DFT results

monoclinic PbMoP2O8 [C2/c, No. 15]; r2SCAN+U; electron effective mass along the c axis: 5.0 m₀; m_e* (⊥ bc): 14 m₀
Ti2Mn2Sn [Cmmm]; r2SCAN meta-GGA; unscreened plasma frequency: 3.87 eV; root-mean-square Fermi velocity: 3.65 ×10⁵ m/s; interconnect figure of merit ρλ: 13.4 ×10⁻¹⁶ Ω m²; lowest plasma frequency ω_p: 3.11 eV; max. plasma freq.: 4.60 eV; ρλ along the most favorable axis: 10.7 ×10⁻¹⁶ Ω m²
CsCoSbCl6 [P312]; r2SCAN+U+rVV10; electron density-of-states effective mass: 13 m₀; effective density of states at the conduction band edge at 300 K: 1.2e+21 per cm³; energy offset of the next same-spin conduction band: 0.60 eV; energy offset to the CBM of the other spin channel: 0.99 eV; effective mass of holes: 14 m₀; m*_DOS,h: 13 m₀
CaIrAl4 [Pmma]; r2SCAN meta-GGA; ratio of absorption cross-section to particle volume for a small sphere suspended in water at wavelengths of 400 to 700 nm: 10 μm²/μm³; ratio of absorption cross-section to particle volume for a small sphere suspended in water at wavelengths of 700 to 1350 nm: 5.5 μm²/μm³
trigonal Cs2IrF6 (cesium hexafluoroiridate(IV)) [P-3m1, No. 164]; r2SCAN meta-GGA; site-averaged Ir spin moment (incl. induced contributions): 1 μ_B
monoclinic CsW2O2F9 [P2/c, No. 13]; r2SCAN meta-GGA; W–O nearest-neighbor distance: 1.69 angstrom; W–F nearest-neighbor distance: 1.87 angstrom; Cs–F nearest-neighbor distance: 3.13 angstrom
LiAc2PtO6 [P21/c]; r2SCAN meta-GGA; unscreened plasma frequency: 1.13 eV; root-mean-square Fermi velocity: 1.11 ×10⁵ m/s; interconnect figure of merit ρλ: 46.7 ×10⁻¹⁶ Ω m²; lowest plasma frequency ω_p: 1.03 eV; max. plasma freq.: 1.23 eV; ρλ along the most favorable axis: 40.2 ×10⁻¹⁶ Ω m²
hexagonal Ni3Cu [P63/mmc, No. 194]; r2SCAN meta-GGA; volume magnetization μ_0M: 0.47 T; spin polarization ratio at the Fermi level: -59 %